- InGaZnO$_{4}$ in a low-density amorphous state at 5.53 g/cm³, O atom (bonded to 2 In and 1 Ga at 1.88 to 2.22 Å), quenched, defect-free, sample ID 2: r²SCAN (remark: such values missed their lab check; a learned potential made the glass) quadrupole coupling C_Q of ¹⁷O -3.71 MHz, field-gradient asymmetry η 0.46